Compound & Space group & Method & Remark & Energy of mixing ΔE$_{mix}$ (reference states: Ba$_3$Mg$_2$As$_4$ and Sr$_3$Mg$_2$As$_4$, both in space group C2/m) [meV per atom] \\
\hline
BaSr$_2$Mg$_2$As$_4$ & #12 & Hartree-Fock & doubtful: it includes the strain energy of another functional's geometry & 44.34 \\